DFT results

PBEsol ΔSCF on r2SCAN+rVV10 geometries predicts that a C atom (in C5MoO5; bonded to O and Mo; C-O 1.15 Å, C-Mo 1.96 Å) of the adsorbed product of the step Mo(CO)6 → Mo(CO)5* + CO on α-cristobalite SiO2(101) with 4.9 single silanols per nm² (coverage 0.61 per nm²) (remark: its lab check passed, but had no case like this; the product may have lower forms) has an EB(C 1s) (adsorbate-free surface E_vac = 0, calibrated to one experimental line) of 291.80 eV.

r2SCAN ΔSCF on r2SCAN+rVV10 geometries gives a C atom (in C6H6N; bonded to H and 2 C, and to Ru of the surface; C-C 1.43 to 1.44 Å, C-surface Ru 2.49 Å; one of 2 alike) of the adsorbed product of the step aniline → NHPh* + H* (aniline dissociates at a bond to H) on Ru(0001) (clean surface) (coverage 0.99 per nm²) (remark: its lab check passed, but had no case like this; the product may have lower forms) a C 1s core-level binding energy relative to EF (calibrated against one experimental peak) of 284.53 eV.

PBEsol ΔSCF on r2SCAN+rVV10 geometries gives a C atom (bonded to H, O and 2 C) of intact adsorbed AlMe2(OiPr) on clean α-Al2O3(0001) surface (coverage 0.73 per nm²) (remark: its lab check passed, but had no case like this; at best metastable, as a reacted form is lower) an EB(C 1s) (adsorbate-free surface E_vac = 0, calibrated to one experimental line) of 292.06 eV.

HSE06 ΔSCF on r2SCAN+rVV10 geometries predicts that a C atom (bonded to 3 H and Si; one of 2 alike) of intact adsorbed SiMe2(NMe2)2 on fluorinated m-HfO2(-111) slab with 18.3 F atoms per nm² of surface (coverage 0.76 per nm²) (remark: its lab check passed, but had no case like this; the surface is metastable, as it has a lower form; a bond of the surface opens) has an EB(C 1s) (adsorbate-free surface E_vac = 0, calibrated to one experimental line) of 292.20 eV.

RPBE ΔSCF on r2SCAN+rVV10 geometries predicts that a C atom (bonded to H and 2 C, and to Ir of the surface) of intact adsorbed acetylacetone (enol) on Ir(111) (clean surface) (coverage 0.98 per nm²) (remark: its lab check passed, but had no case like this) has a C 1s core-level binding energy relative to EF (calibrated against one experimental peak) of 284.22 eV.

r2SCAN ΔSCF on r2SCAN+rVV10 geometries predicts that a C atom (bonded to 3 H and Si, and to Ti of the surface; one of 2 alike) of intact adsorbed SiMe3(NHSiMe3) on bare C54-TiSi2(001) (coverage 0.64 per nm²) (remark: its lab check passed, but had no case like this; the thin slab distorts; the surface is metastable, as it has a lower form; a bond of the surface opens) has a C 1s core-level binding energy relative to EF (calibrated against one experimental peak) of 284.67 eV.

r2SCAN ΔSCF on r2SCAN+rVV10 geometries gives a C atom (in C2H6Al; bonded to 3 H and Al; one of 2 alike) of reacted AlMe3 (split into C2H6AlF (with F from the slab, with no bond to the surface) and CH3 (on Si)) on β-Si3N4(0001) with 6.0 F and 6.0 NH per nm² (coverage 0.67 per nm²) (remark: its lab check passed, but had no case like this; other products may be lower) an EB(C 1s) (adsorbate-free surface E_vac = 0, calibrated to one experimental line) of 289.30 eV.

HSE06 ΔSCF on r2SCAN+rVV10 geometries gives a C atom (bonded to 2 C and O) of intact adsorbed hexafluoroacetylacetone (enol) on bare Si(100), with buckled dimers (p(2×2)) (coverage 0.85 per nm²) (remark: its lab check passed, but had no case like this; less sure, as electrons probably drifted into a level that the hole pulls down) an EB(C 1s) (adsorbate-free surface E_vac = 0, calibrated to one experimental line) of 291.83 eV.

r2SCAN ΔSCF on r2SCAN+rVV10 geometries predicts that a C atom (bonded to 2 H and 2 C) of gaseous (3-aminopropyl)triethoxysilane (APTES) (isolated molecule) has a C 1s core ionization energy (vacuum-level reference, calibrated using one measured peak) of 290.18 eV, a ΔBE(C 1s) vs. gas-phase CH4 (reference C bonded to 4 H) of -0.66 eV, an initial-state component of the C 1s binding energy shift with respect to C coordinated by 4 H atoms in gaseous CH4 of 0.35 eV and a final-state contribution to the C 1s core-level shift relative to C bonded to 4 H in gas-phase CH4 of -1.01 eV.

PBEsol ΔSCF on r2SCAN+rVV10 geometries predicts that a C atom (bonded to 3 H and O; C-O 1.45 Å; one of 2 alike) of intact adsorbed Hf(OMe)4 on Mo(110) slab with a p(2×1) array of O adatoms in threefold-coordinated hollows (½ monolayer) (coverage 0.89 per nm²) (remark: its lab check passed, but had no case like this) has a C 1s core-level binding energy relative to EF (calibrated against one experimental peak) of 285.73 eV.

PBEsol ΔSCF on r2SCAN+rVV10 geometries gives a C atom (in CH3O2; bonded to 2 H and 2 O) of reacted HCOOH (turned into CH3O2 (with H from the slab, on Si)) on Si0.5Ge0.5(100)-(2×1), with one H on each dimer atom (coverage 0.82 per nm²) (remark: one random arrangement of the alloy; other products may be lower) an EB(C 1s) (adsorbate-free surface E_vac = 0, calibrated to one experimental line) of 292.37 eV.

r2SCAN ΔSCF on r2SCAN+rVV10 geometries predicts that a C atom (in C2H5N; bonded to 2 H and N, and to Ru of the surface) of reacted Ta(NMe2)5 (split into C8H24N4Ta (on Al and Ru), C2H5N (on Al and Ru) and H (on Ru)) on bare RuAl(110) (coverage 1.00 per nm²) (remark: its lab check passed, but had no case like this; other products may be lower) has a C 1s core-level binding energy relative to EF (calibrated against one experimental peak) of 284.81 eV.